Computed values

aluminum nitride, C-Be pair (CN–BeAl), charge -1, spin 1/2, about C3v symmetry, nucleus: Al with 4 N at 1.88 to 1.90 Å, 4.32 Å from the atom with the most spin, mean of 6 alike / HSE06 (remark: the isotropic part lacks core polarization) / a_iso(²⁷Al): 1.00 MHz / ²⁷Al anisotropic hyperfine constant b (A∥ = a + 2b): 0.32 MHz